{"compound": "ScAsO3", "space_group": "R3m, no. 160", "method": "DFT-r2SCAN", "formation enthalpy [eV/atom]": -2.54}
{"compound": "Zr2Zn3Ge", "space_group": "Pmm2, no. 25", "method": "r²SCAN+SOC", "formation enthalpy [eV/atom]": -0.45}
{"compound": "TaNb2W3", "space_group": "Amm2, no. 38", "method": "DFT-r2SCAN", "formation enthalpy [eV/atom]": -0.07}
{"compound": "Cd2GeS4", "space_group": "I-42m, no. 121", "method": "DFT-HSE06", "remark": "doubtful: it includes the strain energy of another functional's geometry", "formation enthalpy [eV/atom]": -0.63}
{"compound": "MgAgPdZn", "space_group": "F-43m, no. 216", "method": "r²SCAN-L", "formation enthalpy [eV/atom]": -0.36}
{"compound": "Ti4Mo", "space_group": "C2/m", "method": "PET-OMAD-S (machine-learned potential)", "formation enthalpy [eV/atom]": -0.05}
{"compound": "Ti2NbGe6", "space_group": "C222, no. 21", "method": "PET-MAD-S 1.6 (machine-learned potential)", "formation enthalpy [eV/atom]": -0.37}
{"compound": "WTaGe2Si2", "space_group": "Cm, no. 8", "method": "BEEF-vdW", "remark": "doubtful: it includes the strain energy of another functional's geometry", "formation enthalpy [eV/atom]": -0.16}
{"compound": "TaAu3", "space_group": "P4/mmm", "method": "DFT-PBEsol", "formation enthalpy [eV/atom]": -0.10}
{"compound": "ordered PbSe0.75S0.25", "space_group": "Cm, no. 8", "method": "BEEF-vdW", "formation enthalpy [eV/atom]": -0.43}
{"compound": "Cd5HgTe6", "space_group": "P31m, no. 157", "method": "DFT-r2SCAN", "formation enthalpy [eV/atom]": -0.50}
{"compound": "AuSbS3", "space_group": "Cmc21, no. 36", "method": "rVV10", "formation enthalpy [eV/atom]": -0.22}
{"compound": "ordered In2Sb0.5P0.5Bi", "space_group": "I-4, no. 82", "method": "r²SCAN+SOC", "remark": "doubtful: it includes the strain energy of another functional's geometry", "formation enthalpy [eV/atom]": -0.16}
{"compound": "SrInAlTe4", "space_group": "P4/nbm", "method": "AM05", "remark": "doubtful: it includes the strain energy of another functional's geometry", "formation enthalpy [eV/atom]": -0.76}
{"compound": "RbZnSb", "space_group": "F-43m, no. 216", "method": "DFT-HSE06", "formation enthalpy [eV/atom]": -0.06}
{"compound": "Na2TlCl3", "space_group": "Immm, no. 71", "method": "MACE-MPA-0 (machine-learned potential)", "formation enthalpy [eV/atom]": -1.61}